DFT results

We ran rVV10 on a two-dimensional crystal of HfSeTe (Cm) (2 ML) and found that its cleavage energy E_cl is 0.40 J m-2.